Computed values

## orthorhombic Tl3In2P3S3 (Pmm2)
r2SCAN meta-GGA results
mean electron mass: 0.08 electron masses

## orthorhombic Li2TlCl3 (Immm)
optB86b-vdW results
mean electron mass: 0.57 electron masses